1. amorphous InGaZnO4 of low density (5.24 g/cm³), O atom (bonded to 3 In at 2.09 to 2.21 Å), defect-free, quenched sample 3: HSE06 on r2SCAN geometries (remark: such values missed their lab check; a learned potential made the glass) quadrupole coupling C_Q of ¹⁷O 6.14 MHz